interstitially incorporated Na in amorphous SiO2, in charge state +1, mean value across supercells by r²SCAN (remark: a learned potential made the glass) -> Bader charge of Na (at the transition state of migration) 0.94 e, net spin moment (at the transition state of migration) 0 μB, distance from Na to its nearest atom (at the transition state of migration) 2.39 Å, strain energy of the glass (at the transition state of migration) 0.39 eV
interstitially incorporated Na in amorphous TiO2, in charge state +1, mean value across supercells by r²SCAN (remark: a learned potential made the glass) -> Bader charge of Na (at the start of migration) 0.89 e, net spin moment (at the start of migration) 0 μB, distance from Na to its nearest atom (at the start of migration) 2.24 Å, strain energy of the glass (at the start of migration) 0.37 eV
interstitially incorporated Na in amorphous Si4O5N2, in the +1 charge state, mean over the most stable site of each cell by r²SCAN (remark: a learned potential made the glass) -> Bader charge of Na 0.93 e, net spin moment 0 μB
one Na atom on free-standing graphene with a divacancy whose 4 rim atoms are replaced by N, where it lands by r2SCAN+rVV10 -> Bader charge of Na 0.88 e, shortest Na-N distance 2.27 Å
alpha-quartz SiO2, Zr–Na complex (Zr(Si)–Na(i)), charge +1, atom: Na with 6 O at 2.19 to 2.56 Å and 2 Si at 2.82 to 2.84 Å, part of the defect by r²SCAN -> Bader charge of Na (ground state) 0.87 e
interstitially incorporated Na in amorphous Ti42Si8N50, initially placed in the largest voids and relaxed, averaged over sites by r²SCAN (remark: a learned potential made the glass) -> Bader charge of Na (at the easiest hop's saddle) 0.82 e, Bader volume of Na (at the easiest hop's saddle) 7.6 Å³, magnetic moment of Na (at the easiest hop's saddle) 0.0 μB, distance from Na to its nearest atom (at the easiest hop's saddle) 2.20 Å
orthorhombic NiSi [Pnma], Na-on-Ni substitution (Na(Ni)) by r²SCAN -> Bader charge of Na 0.73 e, magnetic moment of Na 0.0 μB, relaxation volume 11.3 Å³, shortest Na-Si distance 2.46 Å, shortest Na-Ni distance 2.62 Å
hexagonal ZnO [P63mc], Na substituting for Zn at the I1 intrinsic stacking fault on (0001), defect charge of -1 by r²SCAN -> Bader charge of Na (on the site nearest the fault plane) 0.86 e, distance from Na to its nearest atom (on the site nearest the fault plane) 2.181 Å, Bader charge of Na (far from the fault) 0.86 e, distance from Na to its nearest atom (far from the fault) 2.178 Å
one Na atom on suspended single-layer 1H-WSe2 with a pair of neighbouring V_Se in the upper face, adsorption site on approach from below by r2SCAN+rVV10 -> Bader charge of Na 0.89 e, Hirshfeld moment of Na 0.00 μB, net spin moment 1 μB, shortest Na-Se distance 2.84 Å
individual Na atom on a free-standing 1H-MoS2 monolayer in which O occupies one S site of the upper S plane, landing site when arriving from above by r2SCAN+rVV10 -> Bader charge of Na 0.92 e, shortest Na-O distance 2.20 Å, shortest Na-S distance 2.90 Å
Na adatom on freestanding h-BN (monolayer) with a Stone-Wales bond-rotation defect, adsorption site on approach from below by r2SCAN+rVV10 (remark: the atom heals the defect) -> Bader charge of Na 0.11 e, Hirshfeld moment of Na 0.83 μB, net spin moment 1 μB, shortest Na-N distance 3.63 Å, shortest Na-B distance 3.88 Å
cubic InSb [F-43m], interstitial Na atom at an intrinsic stacking fault (ISF) on (111), defect charge of +1 by r2SCAN (VASP) -> Bader charge of Na (on the lowest site in the fault) 0.8 e, shortest Na-Sb distance (on the lowest site in the fault) 3.133 Å, Bader charge of Na (far from the fault) 0.8 e, shortest Na-In distance (far from the fault) 3.025 Å